First-principles data

* amorphous multicomponent oxide with In, Ga and Zn cations in a mole ratio of 1:2:1, 99 O atoms, quenched structure 6, no defects: LAK on r2SCAN geometries (remark: such values missed their lab check; a learned potential made the glass) avg. ¹⁷O QCC magnitude (C_Q, all sites) 4.07 MHz, mean abs(C_Q) of ¹⁷O (71 sites, O–metal CN = 3) 4.64 MHz, mean abs(C_Q) of ¹⁷O (28 sites, O–metal CN = 4) 2.60 MHz